Si0.5Ge0.5(100)-(2×1), with one F on each dimer atom, etch step F2(g) → F (on a further Si and a further Ge) + F (on its neighbour Ge), with the surface's Si-Ge parted (the first reaction of F2 near the Ge-Ge back bond of (*Ge)2(*SiF)GeF), 1.22 nm² cell / HSE06-D3(BJ)//r²SCAN+rVV10 (remark: r2SCAN+rVV10 missed its lab check on barriers; another bond may react more easily; one random arrangement of the alloy) / activation energy Ea, referenced to the adsorbed state 0.13 eV / transition-state energy relative to the separated reactants 0.09 eV / energy barrier for the back reaction 4.78 eV / overall activation energy, taken as the largest climb from any state to a later one 0.13 eV
cleavage of the Si–Sn bond by HF in water for the SiH2(OH)-SnH3 cluster model of SiGeSn, plus 3 explicit H2O, etchant conc. 1 M, proceeding associatively / ωB97M-V/C-PCM//B3LYP-D4 (remark: this method missed its lab check; the change with temperature is unreliable) / log10 k (Eyring, per bond, k in s⁻¹, 80 °C, 1 M etchant) 1.4
one Sr atom on a free-standing trigonal-prismatic (1H) WS2 monolayer lacking one S atom in the upper face and the S atom directly beneath it / r²SCAN+rVV10 (remark: not checked against measurements) / ΔE‡ for passage through the sheet, relative to the landing site 8.50 eV
gas-phase dissociative ionization e⁻ + nPrSH → CH3CH2CHSH⁺ + H + 2 e⁻, parent molecule: 1-propanethiol / PBE0-D3(BJ)//ωB97X-D3(BJ) (remark: not checked against measurements) / thermochemical onset at 0 K 10.60 eV
gas-phase reaction IrF5 → IrF4 + F / ωB97M(2)//PBE0-D3(BJ) (remark: not checked against measurements) / BDE_298 180.8 kJ mol⁻¹
Al(N(CH3)2)Cp* → Al(N(CH3)2)* + Cp* on Al/Ni-terminated NiAl(110) (* = adsorbed) / optB88-vdW//rev-vdW-DF2 (remark: the same calculation in rev-vdW-DF2 missed its lab check; no saddle was found on the path) / forward barrier on the proposed reaction coordinate, measured from the adsorbed reactant 1.05 eV
rutile stannic oxide, defect pair of N at the O position and N at the O position, lowest-energy configuration for each charge state / HSE (remark: the supercell may bias an open shell's anisotropy; not checked against measurements) / ΔEf (q = 0) at a hydrostatic volume change ΔV/V0 = -1.5% 117 meV / ΔEf (q = 0) at a hydrostatic volume change ΔV/V0 = +1.5% -113 meV / change in defect formation energy at -2% biaxial strain in the (001) plane for charge state 0 207 meV / change in defect formation energy at +2% biaxial strain in the (001) plane for charge state 0 -170 meV / strain-induced shift in formation energy for the lowest-energy defect orientation, uniaxial stress along [100], -1% strain, q = 0 16 meV / strain-induced shift in formation energy for the lowest-energy defect orientation, uniaxial stress along [100], +1% strain, q = 0 -23 meV
a free-standing (011) film of 8 cation layers cut from polar orthorhombic (Pca21) HfO2, polar axis c, with 1 × (F⁻ added on the positive face and H⁺ added on the negative face) per 37 Å² cell / r²SCAN+rVV10 (remark: not checked against measurements; sensitive to the arrangement of H; the k-mesh can miss a band edge) / electron affinity from the bulk CBM at the positive polar surface 3.72 eV / electron affinity (EA) based on the bulk conduction band edge, on the face with negative polarisation charge 1.17 eV